| Compound | Symmetry | Functional | net spin moment [Bohr magnetons per atom] |
|---|---|---|---|
| cubic BaSrCrBiSe6 | F-43m | WC | 0.26 |